First-principles data

Task: estimate the HSE06+D3 result for YAsS<sub>4</sub> in #2.
Answer: V/N 25.3 Å³/atom

Q: What does optB88-vdW give for the Sb<sub>Si</sub> defect (site 4 of 5) in Ta<sub>3</sub>Si<sub>5</sub>C<sub>8</sub> in #6 (1 out of 10)?
A: The density of states N(E) averaged over approximately E<sub>F</sub> ± 0.4 eV is 0.305 states/eV per atom.

Task: estimate the LDA result for MnCoGe (10-10) in #194 (10.4 Å thick film).
Answer: density of states N(E) averaged over approximately E<sub>F</sub> ± 0.2 eV 0.939 states/eV per atom, spin polarization near the Fermi level -15.12 % and largest atomic spin magnetic moment 2.613 μB

Q: What does r2SCAN give for the neutral V<sub>Co</sub> defect (site 1 of 3) in NbWMoCo<sub>5</sub> in #38 (pure-element reservoirs, 32-atom supercell) (remark: doubtful)?
A: The formation energy E<sub>f</sub> is 1.01 eV.

Task: estimate the PBEsol result for CsVCl<sub>6</sub> in #12.
Answer: V/N 29.0 Å³/atom

Experiment gives bulk Cu3Sn (phase not stated) a band gap of 0 eV (a metal, no gap).
Task: estimate the vdW-DF2 result for Cu3Ti-type Cu<sub>3</sub>Sn (001) (4.8 Å thick film).
Answer: calculated VBM–CBM gap 0.00 eV

Task: estimate the SevenNet-l3i5 (machine-learned potential) result for La<sub>2</sub>PtAs (010) in #63 (11.8 Å thick film).
Answer: surface formation energy 0.49 J/m2

Task: estimate the HISS+SOC result for NbVMo<sub>2</sub> (110) in #225 (6.6 Å thick film) (remark: doubtful: it includes the strain energy of another functional's geometry).
Answer: surface formation energy 3.18 J/m2